Na/Ta co-doped BaTiO3 perovskite (1 Na replacing Ba and 1 Ta replacing Ti per 8 f.u.), one SQS supercell relaxed to zero stress, Cm symmetry; r2SCAN+rVV10 (remark: not checked against measurements); effective coordination number of Na: 10.7; largest displacement of Na from its ideal site: 0.27 Å; mean bond length of Ti: 1.948 Å; shortest bond of Ti: 1.837 Å; effective coordination number of Ti: 5.1; largest displacement of Ti from its ideal site: 0.24 Å